A (11-20) slab of hexagonal MoSiC$_2$ (P6$_3$mc, hexagonal) (6.2 Å film) was studied in PET-OMAD-S (machine-learned potential), where its surface energy per unit area equals 1.97 J m⁻².
Se substituting for S (site 1 of 3) in NbWS3Te (P3m1) (1 in 12) was studied in DFT-LDA (remark: doubtful: it includes the strain energy of another functional's geometry), where its substitutional energy equals 0.61 eV.
A (11-20) slab of hexagonal MoRu (P-6m2, hexagonal) (6.9 Å film) was studied in PET-OMAD-S (machine-learned potential), where its surface energy per unit area equals 2.90 J m⁻².
Within PBE0@PBE, SnPb2SiO8 (P2) is found to have a calculated band gap E$_g$ of 2.17 eV.
monoclinic PdCdO$_3$ (Cc, monoclinic) was studied in DFT (PBEsol) (remark: without LO-TO splitting), where its top zone-centre optical mode equals 684 cm^-1.
A (100)-oriented film of RhCo (about 8 Å thick ({0001} on the underlying hexagonal axes)) was studied in DFT (PBE), where its D(E) averaged from about 0.2 eV below to about 0.2 eV above E$_F$ equals 1.425 states/eV per atom, its spin polarisation of the electronic states near the Fermi level equals -14.21 % and its max. atomic spin moment m$_s$ equals 1.877 Bohr magnetons.
Within DFT (PBE), trigonal Li$_5$Al$_4$ (P-3m1, trigonal) is found to have a cell volume per atom of 16.0 A^3/atom.
Within r2SCAN meta-GGA, a (110) slab of orthorhombic TiSnS$_4$ (Imma, orthorhombic) (10.2 Å film) is found to have an EA of 5.43 eV.
monoclinic ordered Mg0.5Cd0.5Cl2 (C2/m) was studied in MACE-MPA-0+D3(BJ) (machine-learned potential), where its arithmetic mean of the Voigt and Reuss shear moduli equals 14.46 GPa and its Hill Young's modulus E$_H$ equals 36.42 GPa.
Within r2SCAN meta-GGA, a neutral hydrogen interstitial in triclinic PbSiGe$_2$ (P1, triclinic) (32-atom cell) is found to have a maximum host-atom displacement of 0.533 Å.
Within DFT-LDA, tetragonal NbHfO4 (No. 115) (remark: doubtful) is found to have a D(E) averaged from about 0.4 eV below to about 0.4 eV above E$_F$ of 0.518 states/eV per atom.
Within WC, tetragonal KNaPdH$_4$ (I-4m2, tetragonal) (remark: doubtful: it includes the strain energy of another functional's geometry) is found to have an excess enthalpy over a mechanical mixture of I4/mmm Na$_2$PdH$_4$ and I4/mmm K$_2$PdH$_4$ of 24.74 meV atom⁻¹.